Relaxed structures from a DFT study of these cases, among others:
- the reaction OH(surface) + HF(g) → F(surface) + H2O(g) on GaN(10-10), with one OH on each top Ga and one H on each top N, after replacing 1.0 OH per nm² by F
- the reaction OH(surface) + 1/2 F2(g) → F(surface) + 1/2 O2(g) + 1/2 H2(g) on GaN(10-10), with one OH on each top Ga and one H on each top N, after replacing 1.0 OH per nm² by F
- the reaction OH(surface) + HF(g) → F(surface) + H2O(g) on GaN(10-10), with one OH on each top Ga and one H on each top N, after replacing 2.0 OH per nm² by F
- the reaction OH(surface) + 1/2 F2(g) → F(surface) + 1/2 O2(g) + 1/2 H2(g) on GaN(10-10), with one OH on each top Ga and one H on each top N, after replacing 2.0 OH per nm² by F
- the reaction OH(surface) + HF(g) → F(surface) + H2O(g) on GaN(10-10), with one OH on each top Ga and one H on each top N, after replacing 4.1 OH per nm² by F
- the reaction OH(surface) + 1/2 F2(g) → F(surface) + 1/2 O2(g) + 1/2 H2(g) on GaN(10-10), with one OH on each top Ga and one H on each top N, after replacing 4.1 OH per nm² by F
- the removal of one surface atom as GaF3(g) on GaN(10-10), with one OH on each top Ga and one H on each top N, after replacing 4.1 OH per nm² by F
- the reaction OH(surface) + HF(g) → F(surface) + H2O(g) on GaN(10-10), with one OH on each top Ga and one H on each top N, after replacing 6.1 OH per nm² by F

They can include metastable forms and reference structures, such as a clean host or a free molecule. Learned potentials proposed many of the starting structures, and made any amorphous part.

The surface at one coverage (FGa48H23N48O11), relaxed in r2SCAN+rVV10 with the first 66 atoms held:
131
Lattice="10.8451 0 0 -4.9375 9.0948 0 0 0 33" pbc="T T F"
H 3.904 1.335 2
H 6.695 2.85 2.001
H -1.358 4.366 2.001
H 1.434 5.881 2.001
H 4.227 7.397 2
H -3.826 8.913 2
O 1.875 0.175 2.474
O 4.667 1.692 2.474
O 7.458 3.207 2.474
O -0.595 4.723 2.474
O 2.197 6.238 2.474
O 4.99 7.754 2.474
H 8.355 1.286 3.27
H 0.302 2.801 3.27
H 3.094 4.317 3.27
H 5.886 5.833 3.27
H -2.167 7.349 3.27
H 0.626 8.865 3.27
Ga 1.416 0.73 4.147
Ga 4.208 2.245 4.147
Ga 7 3.761 4.147
Ga -1.053 5.277 4.147
Ga 1.739 6.793 4.147
Ga 4.531 8.308 4.147
N 8.535 0.926 4.213
N 0.482 2.442 4.213
N 3.275 3.957 4.213
N 6.067 5.473 4.213
N -1.986 6.989 4.213
N 0.806 8.505 4.213
Ga 6.812 0.773 5.089
N 3.098 0.956 5.089
Ga -1.241 2.288 5.089
N 5.89 2.471 5.09
Ga 1.551 3.804 5.089
N -2.163 3.987 5.09
Ga 4.343 5.32 5.089
N 0.629 5.503 5.089
Ga -3.71 6.836 5.089
N 3.421 7.019 5.089
Ga -0.918 8.352 5.089
N -4.632 8.535 5.089
Ga 0.002 0.001 6.917
N 7.124 0.199 6.915
Ga 2.794 1.516 6.917
N -0.929 1.715 6.915
Ga 5.586 3.032 6.918
N 1.863 3.231 6.915
Ga -2.467 4.548 6.918
N 4.656 4.747 6.915
Ga 0.325 6.064 6.917
N -3.397 6.262 6.915
Ga 3.117 7.58 6.917
N -0.605 7.778 6.915
Ga 5.424 0.001 7.837
N 1.702 0.199 7.839
Ga 8.216 1.518 7.838
N 4.494 1.715 7.839
Ga 0.163 3.033 7.837
N 7.285 3.231 7.84
Ga 2.955 4.549 7.837
N -0.767 4.746 7.839
Ga 5.747 6.064 7.838
N 2.025 6.262 7.839
Ga -2.306 7.58 7.837
N 4.817 7.778 7.839
Ga 1.398 0.759 9.673
N 8.523 0.96 9.672
Ga 4.188 2.276 9.67
N 0.465 2.471 9.672
Ga 6.983 3.792 9.673
N 3.261 3.99 9.665
Ga -1.072 5.306 9.672
N 6.054 5.505 9.668
Ga 1.721 6.822 9.671
N -2.003 7.019 9.668
Ga 4.514 8.339 9.673
N 0.788 8.533 9.664
Ga 6.815 0.757 10.578
N 3.099 0.956 10.591
Ga -1.229 2.274 10.601
N 5.889 2.473 10.592
Ga 1.561 3.792 10.586
N -2.162 3.987 10.6
Ga 4.353 5.307 10.586
N 0.628 5.505 10.592
Ga -3.701 6.822 10.593
N 3.422 7.02 10.595
Ga -0.911 8.335 10.59
N -4.633 8.537 10.6
Ga 0.002 0.015 12.43
N 7.116 0.191 12.401
Ga 2.786 1.534 12.417
N -0.926 1.713 12.445
Ga 5.574 3.05 12.417
N 1.871 3.234 12.403
Ga -2.47 4.566 12.427
N 4.66 4.75 12.411
Ga 0.317 6.075 12.421
N -3.396 6.262 12.42
Ga 3.11 7.593 12.421
N -0.606 7.773 12.414
N 1.726 0.171 13.297
Ga 8.212 1.493 13.316
N 4.514 1.685 13.292
N 7.301 3.2 13.298
N -0.746 4.712 13.302
N 2.044 6.231 13.294
N 4.833 7.754 13.307
Ga 0.199 3.003 13.386
Ga 2.974 4.516 13.351
Ga 5.764 6.033 13.359
Ga -2.289 7.551 13.366
Ga 0.497 9.062 13.355
H 1.524 0.54 14.235
H 4.308 2.033 14.235
H 7.1 3.539 14.246
H -0.95 5.067 14.243
H 1.838 6.572 14.239
H 4.651 8.077 14.261
F 8.319 0.808 14.966
O 0.592 2.337 15.019
O 3.219 3.828 15.019
O 5.962 5.332 15.026
O -2.081 6.843 15.027
O 0.682 8.351 15.02
H 1.339 2.81 15.412
H 3.93 4.284 15.49
H 6.661 5.777 15.523
H -1.381 7.293 15.519
H 1.35 8.813 15.54

The surface at one coverage (F2Ga48H22N48O10), relaxed in r2SCAN+rVV10 with the first 66 atoms held:
130
Lattice="10.8451 0 0 -4.9375 9.0948 0 0 0 33" pbc="T T F"
H 3.904 1.335 2
H 6.695 2.85 2.001
H -1.358 4.366 2.001
H 1.434 5.881 2.001
H 4.227 7.397 2
H -3.826 8.913 2
O 1.875 0.175 2.474
O 4.667 1.692 2.474
O 7.458 3.207 2.474
O -0.595 4.723 2.474
O 2.197 6.238 2.474
O 4.99 7.754 2.474
H 8.355 1.286 3.27
H 0.302 2.801 3.27
H 3.094 4.317 3.27
H 5.886 5.833 3.27
H -2.167 7.349 3.27
H 0.626 8.865 3.27
Ga 1.416 0.73 4.147
Ga 4.208 2.245 4.147
Ga 7 3.761 4.147
Ga -1.053 5.277 4.147
Ga 1.739 6.793 4.147
Ga 4.531 8.308 4.147
N 8.535 0.926 4.213
N 0.482 2.442 4.213
N 3.275 3.957 4.213
N 6.067 5.473 4.213
N -1.986 6.989 4.213
N 0.806 8.505 4.213
Ga 6.812 0.773 5.089
N 3.098 0.956 5.089
Ga -1.241 2.288 5.089
N 5.89 2.471 5.09
Ga 1.551 3.804 5.089
N -2.163 3.987 5.09
Ga 4.343 5.32 5.089
N 0.629 5.503 5.089
Ga -3.71 6.836 5.089
N 3.421 7.019 5.089
Ga -0.918 8.352 5.089
N -4.632 8.535 5.089
Ga 0.002 0.001 6.917
N 7.124 0.199 6.915
Ga 2.794 1.516 6.917
N -0.929 1.715 6.915
Ga 5.586 3.032 6.918
N 1.863 3.231 6.915
Ga -2.467 4.548 6.918
N 4.656 4.747 6.915
Ga 0.325 6.064 6.917
N -3.397 6.262 6.915
Ga 3.117 7.58 6.917
N -0.605 7.778 6.915
Ga 5.424 0.001 7.837
N 1.702 0.199 7.839
Ga 8.216 1.518 7.838
N 4.494 1.715 7.839
Ga 0.163 3.033 7.837
N 7.285 3.231 7.84
Ga 2.955 4.549 7.837
N -0.767 4.746 7.839
Ga 5.747 6.064 7.838
N 2.025 6.262 7.839
Ga -2.306 7.58 7.837
N 4.817 7.778 7.839
Ga 1.397 0.759 9.672
N 8.522 0.959 9.675
Ga 4.189 2.276 9.672
N 0.468 2.473 9.668
Ga 6.983 3.791 9.674
N 3.263 3.99 9.664
Ga -1.072 5.305 9.673
N 6.053 5.504 9.667
Ga 1.721 6.822 9.673
N -2.006 7.016 9.664
Ga 4.514 8.338 9.674
N 0.789 8.535 9.667
Ga 6.818 0.757 10.585
N 3.099 0.956 10.591
Ga -1.226 2.277 10.597
N 5.89 2.472 10.598
Ga 1.562 3.793 10.584
N -2.163 3.987 10.599
Ga 4.353 5.307 10.587
N 0.629 5.505 10.594
Ga -3.703 6.82 10.592
N 3.421 7.021 10.599
Ga -0.916 8.334 10.579
N -4.632 8.536 10.598
Ga 0 0.017 12.429
N 7.117 0.19 12.421
Ga 2.78 1.536 12.417
N -0.919 1.718 12.431
Ga 5.577 3.052 12.425
N 1.873 3.238 12.399
Ga -2.47 4.563 12.428
N 4.662 4.751 12.411
Ga 0.316 6.072 12.423
N -3.397 6.259 12.416
Ga 3.115 7.592 12.429
N -0.615 7.766 12.401
N 1.726 0.17 13.297
Ga 8.229 1.496 13.329
N 4.51 1.684 13.296
N 7.304 3.197 13.306
N -0.746 4.71 13.303
N 2.041 6.235 13.304
N 4.836 7.754 13.306
Ga 0.48 9.07 13.312
Ga 0.201 3 13.385
Ga 2.977 4.516 13.35
Ga 5.765 6.035 13.363
Ga -2.294 7.549 13.362
H 1.521 0.541 14.234
H 4.31 2.024 14.244
H -0.953 5.06 14.245
H 7.104 3.54 14.252
H 1.86 6.554 14.259
H 4.651 8.092 14.256
F 8.515 0.821 14.944
O 0.622 2.342 15.013
O 3.225 3.829 15.015
O 5.96 5.324 15.024
O -2.112 6.816 15.016
F 0.609 8.384 14.958
H 1.37 2.822 15.397
H 3.935 4.284 15.489
H 6.655 5.771 15.526
H -1.467 7.283 15.561

The surface at one coverage (F4Ga48H20N48O8), relaxed in r2SCAN+rVV10 with the first 66 atoms held:
128
Lattice="10.8451 0 0 -4.9375 9.0948 0 0 0 33" pbc="T T F"
H 3.904 1.335 2
H 6.695 2.85 2.001
H -1.358 4.366 2.001
H 1.434 5.881 2.001
H 4.227 7.397 2
H -3.826 8.913 2
O 1.875 0.175 2.474
O 4.667 1.692 2.474
O 7.458 3.207 2.474
O -0.595 4.723 2.474
O 2.197 6.238 2.474
O 4.99 7.754 2.474
H 8.355 1.286 3.27
H 0.302 2.801 3.27
H 3.094 4.317 3.27
H 5.886 5.833 3.27
H -2.167 7.349 3.27
H 0.626 8.865 3.27
Ga 1.416 0.73 4.147
Ga 4.208 2.245 4.147
Ga 7 3.761 4.147
Ga -1.053 5.277 4.147
Ga 1.739 6.793 4.147
Ga 4.531 8.308 4.147
N 8.535 0.926 4.213
N 0.482 2.442 4.213
N 3.275 3.957 4.213
N 6.067 5.473 4.213
N -1.986 6.989 4.213
N 0.806 8.505 4.213
Ga 6.812 0.773 5.089
N 3.098 0.956 5.089
Ga -1.241 2.288 5.089
N 5.89 2.471 5.09
Ga 1.551 3.804 5.089
N -2.163 3.987 5.09
Ga 4.343 5.32 5.089
N 0.629 5.503 5.089
Ga -3.71 6.836 5.089
N 3.421 7.019 5.089
Ga -0.918 8.352 5.089
N -4.632 8.535 5.089
Ga 0.002 0.001 6.917
N 7.124 0.199 6.915
Ga 2.794 1.516 6.917
N -0.929 1.715 6.915
Ga 5.586 3.032 6.918
N 1.863 3.231 6.915
Ga -2.467 4.548 6.918
N 4.656 4.747 6.915
Ga 0.325 6.064 6.917
N -3.397 6.262 6.915
Ga 3.117 7.58 6.917
N -0.605 7.778 6.915
Ga 5.424 0.001 7.837
N 1.702 0.199 7.839
Ga 8.216 1.518 7.838
N 4.494 1.715 7.839
Ga 0.163 3.033 7.837
N 7.285 3.231 7.84
Ga 2.955 4.549 7.837
N -0.767 4.746 7.839
Ga 5.747 6.064 7.838
N 2.025 6.262 7.839
Ga -2.306 7.58 7.837
N 4.817 7.778 7.839
Ga 1.398 0.758 9.674
N 8.525 0.96 9.671
Ga 4.189 2.274 9.673
N 0.468 2.472 9.667
Ga 6.984 3.79 9.676
N 3.259 3.986 9.661
Ga -1.071 5.304 9.675
N 6.052 5.503 9.667
Ga 1.721 6.821 9.673
N -2.005 7.016 9.67
Ga 4.515 8.339 9.674
N 0.79 8.535 9.666
Ga 6.822 0.759 10.579
N 3.099 0.955 10.598
Ga -1.224 2.277 10.596
N 5.89 2.472 10.6
Ga 1.561 3.791 10.586
N -2.163 3.988 10.607
Ga 4.347 5.303 10.577
N 0.629 5.505 10.598
Ga 7.141 6.818 10.589
N 3.422 7.021 10.598
Ga -0.911 8.336 10.583
N -4.632 8.535 10.604
Ga -0.002 0.021 12.436
N 7.125 0.198 12.404
Ga 2.782 1.535 12.427
N -0.916 1.721 12.427
Ga 5.576 3.046 12.43
N 1.873 3.235 12.4
Ga -2.465 4.557 12.441
N 4.652 4.741 12.397
Ga 0.32 6.071 12.431
N 7.442 6.25 12.424
Ga 3.108 7.595 12.428
N -0.607 7.768 12.409
N 1.724 0.164 13.309
Ga 8.232 1.492 13.329
N 4.512 1.679 13.306
N 7.3 3.199 13.318
N -0.744 4.712 13.317
Ga 5.743 6.042 13.318
N 2.045 6.235 13.305
Ga -2.295 7.559 13.335
N 4.833 7.752 13.31
Ga 0.498 9.071 13.325
Ga 0.202 2.999 13.391
Ga 2.972 4.516 13.355
H 1.523 0.536 14.248
H 4.311 2.02 14.253
H 7.123 3.514 14.277
H -0.929 5.058 14.264
H 1.855 6.574 14.254
H 4.65 8.084 14.263
F 8.561 0.83 14.936
F -1.987 6.866 14.937
F 0.837 8.408 14.931
O 0.621 2.32 15.006
O 3.205 3.809 15.011
F 5.87 5.345 14.958
H 1.356 2.804 15.411
H 3.876 4.274 15.524

The surface at one coverage (F6Ga48H18N48O6), relaxed in r2SCAN+rVV10 with the first 66 atoms held:
126
Lattice="10.8451 0 0 -4.9375 9.0948 0 0 0 33" pbc="T T F"
H 3.904 1.335 2
H 6.695 2.85 2.001
H -1.358 4.366 2.001
H 1.434 5.881 2.001
H 4.227 7.397 2
H -3.826 8.913 2
O 1.875 0.175 2.474
O 4.667 1.692 2.474
O 7.458 3.207 2.474
O -0.595 4.723 2.474
O 2.197 6.238 2.474
O 4.99 7.754 2.474
H 8.355 1.286 3.27
H 0.302 2.801 3.27
H 3.094 4.317 3.27
H 5.886 5.833 3.27
H -2.167 7.349 3.27
H 0.626 8.865 3.27
Ga 1.416 0.73 4.147
Ga 4.208 2.245 4.147
Ga 7 3.761 4.147
Ga -1.053 5.277 4.147
Ga 1.739 6.793 4.147
Ga 4.531 8.308 4.147
N 8.535 0.926 4.213
N 0.482 2.442 4.213
N 3.275 3.957 4.213
N 6.067 5.473 4.213
N -1.986 6.989 4.213
N 0.806 8.505 4.213
Ga 6.812 0.773 5.089
N 3.098 0.956 5.089
Ga -1.241 2.288 5.089
N 5.89 2.471 5.09
Ga 1.551 3.804 5.089
N -2.163 3.987 5.09
Ga 4.343 5.32 5.089
N 0.629 5.503 5.089
Ga -3.71 6.836 5.089
N 3.421 7.019 5.089
Ga -0.918 8.352 5.089
N -4.632 8.535 5.089
Ga 0.002 0.001 6.917
N 7.124 0.199 6.915
Ga 2.794 1.516 6.917
N -0.929 1.715 6.915
Ga 5.586 3.032 6.918
N 1.863 3.231 6.915
Ga -2.467 4.548 6.918
N 4.656 4.747 6.915
Ga 0.325 6.064 6.917
N -3.397 6.262 6.915
Ga 3.117 7.58 6.917
N -0.605 7.778 6.915
Ga 5.424 0.001 7.837
N 1.702 0.199 7.839
Ga 8.216 1.518 7.838
N 4.494 1.715 7.839
Ga 0.163 3.033 7.837
N 7.285 3.231 7.84
Ga 2.955 4.549 7.837
N -0.767 4.746 7.839
Ga 5.747 6.064 7.838
N 2.025 6.262 7.839
Ga -2.306 7.58 7.837
N 4.817 7.778 7.839
Ga 1.398 0.758 9.676
N 8.521 0.956 9.665
Ga 4.19 2.274 9.676
N 0.468 2.471 9.664
Ga 6.982 3.789 9.677
N 3.26 3.987 9.664
Ga -1.071 5.305 9.676
N 6.052 5.503 9.665
Ga 1.722 6.821 9.676
N -2.001 7.019 9.664
Ga 4.514 8.337 9.676
N 0.792 8.535 9.664
Ga 6.821 0.758 10.581
N 3.098 0.956 10.604
Ga -1.232 2.273 10.581
N 5.89 2.472 10.604
Ga 1.56 3.789 10.581
N -2.163 3.988 10.604
Ga 4.352 5.305 10.581
N 0.629 5.504 10.604
Ga -3.701 6.821 10.581
N 3.421 7.02 10.604
Ga -0.909 8.337 10.581
N -4.632 8.535 10.604
Ga -0.005 0.014 12.438
N 7.126 0.195 12.403
Ga 2.787 1.53 12.438
N -0.926 1.71 12.403
Ga 5.579 3.046 12.439
N 1.866 3.226 12.403
Ga -2.474 4.561 12.439
N 4.658 4.742 12.403
Ga 0.318 6.077 12.439
N -3.395 6.258 12.403
Ga 3.11 7.593 12.438
N -0.603 7.774 12.403
N 1.72 0.165 13.317
Ga 8.23 1.492 13.328
N 4.512 1.68 13.317
Ga 0.177 3.008 13.328
N 7.305 3.196 13.317
Ga 2.969 4.523 13.328
N -0.748 4.712 13.317
Ga 5.761 6.039 13.328
N 2.044 6.228 13.317
Ga -2.292 7.555 13.328
N 4.836 7.744 13.317
Ga 0.5 9.071 13.328
H 1.539 0.499 14.27
H 4.331 2.015 14.27
H 7.123 3.53 14.27
H -0.93 5.046 14.27
H 1.862 6.562 14.27
H 4.655 8.078 14.27
F 8.596 0.819 14.921
F 0.543 2.334 14.921
F 3.334 3.849 14.921
F 6.126 5.365 14.921
F -1.927 6.881 14.921
F 0.866 8.397 14.921
